DFT results

DFT-HSE06 predicts that a regular Si-Si bond with added O near the interface of SiO2 on Si0.75Ge0.25(001) strained to Si (1.6 Å into the Si0.75Ge0.25 from interface 1) (remark: one site in one model; not checked against measurements) has an energy change upon passivation, with atoms supplied by or released as O2 molecules and the Fermi energy at the center of the Si0.75Ge0.25 bandgap (negative when exothermic) of -4.29 eV and a passivation reaction energy (negative if exothermic) from H2O, releasing H2 (Fermi level at mid-gap of Si0.75Ge0.25) of -1.68 eV.